DFT (r2SCAN) predicts that W₂Cu₃Pt₉Ni₂ (Fmm2) (remark: doubtful: it includes the strain energy of another functional's geometry) has a mixing energy relative to WPt₆Ni and WCu₆Ni in the P4/mmm structure of -55.19 meV per atom.